Simulation summary

When thermal atomic layer deposition of ruthenium on Ru(0001) from alternating pulses of Ru(p-cymene)(tmm) and H₂O (doses: 10 Pa for 2 s then 100 Pa for 10 s, with 5 s purges, cymene: p-cymene, tmm: trimethylenemethane) is calculated with a mean-field microkinetic model on rev-vdW-DF2 (worse than guessing on published processes) (remark: this model missed its lab check; the model has no sink for the precursor's carbon, so any that stays limits growth; self-limited growth), the net Ru atom uptake per ALD cycle at 300 °C is 1.2 atoms/nm² and the net Ru atom uptake per ALD cycle at 400 °C is 1.6 atoms/nm².

When thermal ALD of RuSi on Ru/Si-terminated CsCl-type RuSi(110) from Ru(acac)3, then Si3H8 (doses: 10 Pa for 2 s then 100 Pa for 10 s, with 5 s purges, acac: acetylacetonate) is calculated with a mean-field microkinetic model on optB88-vdW//rev-vdW-DF2 (worse than guessing on published processes) (remark: this model missed its lab check; the model has no sink for the precursor's carbon, so any that stays limits growth; saturation is unsure, as dense layers rebuild the surface; no growth of RuSi, with solid SiO2 favoured; that may be false, as this functional puts deposition too far uphill), the net Ru atom uptake per ALD cycle at 100 °C is 0.00 atoms/nm², the net Si atom uptake per ALD cycle at 100 °C is 0.00 atoms/nm², the net Ru atom uptake per ALD cycle at 200 °C is 0.00 atoms/nm², the net Si atom uptake per ALD cycle at 200 °C is 0.00 atoms/nm², the net Ru atom uptake per ALD cycle at 300 °C is 0.00 atoms/nm² and the net Si atom uptake per ALD cycle at 300 °C is 0.00 atoms/nm².